## AlGa2BAs4 (space group R3m), (11-20) slab, film thickness 3.9 Å
r²SCAN+D4 results
EA: 3.74 eV

## ZnPtBa (space group P-6m2), (11-20) slab, film thickness 4.4 Å
HISS results
remark: doubtful
N(E) within ~0.2 eV of E_F: 0.339 states/eV per atom

## Pd5NbMg4 (space group P4/mmm), neutral palladium monovacancy (site 2 of 3), 40 atoms per supercell
DFT (r2SCAN) results
average displacement of first-nearest-neighbor atoms away from the defect site: -0.023 Å
maximum host-atom displacement: 0.067 Å

## PbCs2Cl2Br2 (space group I4/mmm), (001) slab, film thickness 8.9 Å
hybrid DFT (HSE06) results
mean nearest-neighbor separation: 3.157 Å
film thickness (nucleus to nucleus): 6.011 Å
shortest interatomic distance: 2.841 Å

## AgZrHf (space group P4/nmm), (100) slab, film thickness 6.2 Å
MACE-MPA-0 (machine-learned potential) results
surface energy per unit area: 1.54 J m-2

## Ir2Ca3Ge4 (space group C2/m), (010) slab, film thickness 4.3 Å
SevenNet-l3i5 (machine-learned potential) results
surface energy per unit area: 0.81 J m-2

## Au2RhSc (space group I4/mmm)
DFT (PBEsol) results
mean atomic volume: 16.3 Å³ per atom

## NaRuO3 (space group C2/m)
PBEsol+DMFT results
maximum dynamically screened moment of a d shell in the paramagnetic state: 0.373 Bohr magnetons
largest instantaneous d-shell moment m_inst: 1.724 Bohr magnetons
mass enhancement factor: 1.403

## Ni2Zr2TiHfSi6 (space group Cm)
DFT (PBEsol) results
N(E) within ~0.4 eV of E_F: 0.617 states/eV per atom
ΔH_mix relative to TiZrNiSi3 (Amm2) and HfZrNiSi3 (Amm2): 13.15 meV/atom

## FeK2C4O4 (space group Fddd), cobalt-on-iron substitution, 1 of 4 replaced
DFT (r2SCAN) results
unit-cell parameter a: 5.532 Å
cell parameter along the b axis: 11.35 Å
lattice constant c: 23.31 Å
average distance from the impurity site to the 4 nearest atoms: 1.770 Å
relative change in volume per atom: 0.084 %

## Ta2NaRbO6 (space group P4/mmm), cesium-on-rubidium substitution, 1 of 4 replaced
DD-RSH-CAM results
calculated widest gap in the density of states around E_F: 4.213 eV
calculated electronic gap between occupied and empty levels: 4.213 eV

## MoTiTe4 (space group P-3m1), selenium-on-tellurium substitution (site 1 of 4), 1 of 24 replaced
hybrid DFT (HSE06) results
N(E) within ~0.4 eV of E_F: 0.134 states/eV per atom

## Cu5Rh, slab model of the (010) surface, about 7 Å thick, with nickel in place of the outermost copper
HSE12s results
total magnetic moment per atom: 0.51 Bohr magnetons per atom

## PtCe (space group Cmcm), (110) slab, film thickness 3.6 Å
DFT (r2SCAN) results
WF: 2.21 eV

## SnAsTe3 (space group P21/m)
HSEsol results
calculated electronic band gap: 0.00 eV

## Ba2LiAg3In4 (space group P-4m2)
DFT (r2SCAN) results
mean atomic volume: 27.0 Å³ per atom

## SnMn2ZnO6 (space group R3)
hybrid DFT (HSE06) results
remark: doubtful
calculated widest gap in the density of states around E_F: 1.131 eV

## sodium bismuth titanate (space group P4mm), tin-on-bismuth substitution, 1 of 4 replaced
DFT (r2SCAN) results
unit-cell parameter a: 5.352 Å
average distance from the impurity site to the 4 nearest atoms: 2.124 Å
relative change in volume per atom: 0.155 %

## KHTe (space group P1)
DFT-LDA results
calculated electronic gap between occupied and empty levels: 0.000 eV

## Tl2CaO4 (space group Cmcm), cadmium-on-calcium substitution, 1 of 6 replaced
r²SCAN+SOC results
remark: doubtful: it includes the strain energy of another functional's geometry
substitutional energy: 4.35 eV

## Rh6VTa (space group P4/mmm), neutral hydrogen interstitial, 32-atom supercell, elemental reference states
DFT (r2SCAN) results
energy of formation: 0.22 eV

## In3CuAg4 (space group P3m1), (11-20) slab, film thickness 6.1 Å
hybrid DFT (HSE06) results
calculated electronic band gap: 0.00 eV

## CaZrIr4Si4 (space group P4/mmm), Ru substituting for Ir, 1 in 12
PET-MAD-S 1.6 (machine-learned potential) results
substitutional energy: 0.41 eV

## BiCu4Ag (space group F-43m), nickel-on-copper substitution, 1 of 16 replaced
optB88-vdW results
remark: doubtful: it includes the strain energy of another functional's geometry
substitutional energy: 0.11 eV

## InZnCa (space group Pnma), neutral indium on the zinc site, 24 atoms per supercell
optB88-vdW results
N(E) within ~0.4 eV of E_F: 0.416 states/eV per atom

## RuLaNa2O6 (space group I4/mmm)
N12 results
N(E) within ~0.4 eV of E_F: 0.468 states/eV per atom

## TlPbCsBr6 (space group P312)
HSEsol+SOC results
calculated E_g^dir: 2.374 eV

## GaCa2Sr (space group P4/mmm), (110) slab, film thickness 5.3 Å
DFT (PBEsol) results
WF: 2.83 eV

## ZnNi2Ca2 (space group Immm), (100) slab, film thickness 8.2 Å
DFT (PBEsol) results
WF: 3.15 eV

## ZrHfSrBaO6 (space group P21)
hybrid DFT (HSE06) results
calculated widest gap in the density of states around E_F: 5.289 eV
calculated electronic gap between occupied and empty levels: 5.289 eV

## SnRuSe (space group P21/c)
r²SCAN+SOC results
N(E) within ~0.4 eV of E_F: 0.700 states/eV per atom

## CuNb2Ti (space group P4mm), (110) slab, film thickness 4.6 Å
hybrid DFT (HSE06) results
N(E) within ~0.2 eV of E_F: 0.809 states/eV per atom